First-principles data

| Compound | Space group | System | Theory | Result |
|---|---|---|---|---|
| SrAgTaS4 (100) surface | No. 11 | 11.8 Å thick film | WC | computed smallest direct gap 1.771 eV |
| BaVAsO6 (11-20) surface | No. 149 | 10.0 Å thick film | HISS | electron affinity 4.48 eV |